First-principles data

Q: What does LDA give for Zn3S2Te (space group P63mc) (remark: doubtful: it includes the strain energy of another functional's geometry)?
A: The formation energy is -0.65 eV per atom.

Task: estimate the PBEsol result for Co2AlSi2 (space group P-3m1) ((10-10) in-plane biaxial strain of +1.5%) (remark: without LO-TO splitting).
Answer: highest zone-center phonon 415 cm⁻¹

Q: What does PBEsol give for CoIrNi2Cu8 (space group I4/mmm)?
A: The density of states within about 0.4 eV of the Fermi level is 0.819 states/eV per atom, the shear modulus (Hill average) is 70.63 GPa, the Young's modulus (Hill average) is 189.3 GPa, the highest zone-centre vibration of the computed cell is 277.1 cm⁻¹, the largest spin moment on one atom is 1.640 μB and the energy of mixing from IrNiCu4 and CoNiCu4 in the P4/mmm structure is -15.66 meV/atom.

Task: estimate the PBEsol result for MgP4 (space group P21/c) (at 2.5 GPa) (remark: without LO-TO splitting).
Answer: highest zone-center phonon 488 cm⁻¹

Task: estimate the r2SCAN result for YPt3P (space group P4mm).
Answer: lowest optical phonon at the zone centre (negative if imaginary) 73.58 cm⁻¹

Task: estimate the r2SCAN result for HgGaAlSe4 (space group I-4).
Answer: hole mass (harmonic mean over directions) 0.406 m_e and highest zone-centre vibration of the computed cell 369.0 cm⁻¹

Q: What does HSE06+D3 give for TeAsBr (space group P3m1)?
A: The density is 5.445 g/cm³, the mean distance to the nearest neighbour is 2.791 Å, the lattice constant a is 3.924 Å, the lattice constant c is 6.458 Å and the mean distance from the Br site to its 3 nearest neighbours is 2.864 Å.

Task: estimate the PBEsol result for CaCdH2O2F2 (space group Pm).
Answer: lowest optical phonon at the zone centre (negative if imaginary) 79.94 cm⁻¹, mean electronic relative permittivity 2.793 and long-wavelength refractive index (mean over directions) 1.671

Q: What does PBEsol give for Pb5SnTe6 (space group C2/m) (+1.5% biaxial strain in the (100) plane)?
A: The energy relative to the unstrained cell is 2.851 meV/atom and the mean in-plane stress, positive in tension is 0.909 GPa.

Task: estimate the PBEsol result for AgCuAl2O4 (space group P-6m2).
Answer: shear modulus (Hill average) 70.60 GPa, Young's modulus (Hill average) 187.0 GPa, elastic constant C11 302.9 GPa, elastic constant C12 82.78 GPa and elastic constant C13 83.99 GPa

Task: estimate the r2SCAN result for Ge2SnSSe2 (space group I4mm).
Answer: density 5.256 g/cm³, mean distance to the nearest neighbour 2.601 Å and mean distance from Ge to its 6 nearest neighbours 2.871 Å

Q: What does DD-RSH-CAM give for trizirconium tetranitride (Zr3N4) (space group R-3m) ((0001) in-plane biaxial strain of +0.8%)?
A: The calculated band gap is 1.97 eV.
When unstrained Zr3N4 (cubic (c-Zr3N4), I-43d) is measured, the band gap is 1.6 eV.

Task: estimate the PBEsol result for LaZnAl3 (space group I-4m2).
Answer: lowest optical phonon at the zone centre (negative if imaginary) 67.32 cm⁻¹, resistivity from phonons at 300 K (in the basal plane) 25.06 μΩ cm, resistivity from phonons at 300 K (along c) 27.46 μΩ cm, electron-phonon coupling constant λ 0.269 and electrons' mean free path at 300 K 10.26 nm

Task: estimate the LDA (VWN) result for CsGaAsH (space group P3m1) (at the lattice parameters of CsGaPH).
Answer: calculated band gap 1.02 eV

Q: What does HSE06 give for CsKCd2SPo2 (space group Cm)?
A: The calculated smallest direct gap is 1.672 eV.

Q: What does r2SCAN give for Al2SnSe (space group I-42d) ((110) in-plane biaxial strain of +1%)?
A: The lowest optical phonon at the zone centre (negative if imaginary) is 72.87 cm⁻¹, the mean electronic relative permittivity is 11.21 and the long-wavelength refractive index (mean over directions) is 3.347.